## ZnO (zinc monoxide), vanadium substituting for Zn, charge +1, 2 unpaired electrons
DFT-HSE06 results
on-site IFC of V (softest axis): 18.1 eV/Å²
on-site force constant of V along the intermediate principal axis: 21.0 eV/Å²
V self-force constant along the stiffest principal axis: 21.0 eV/Å²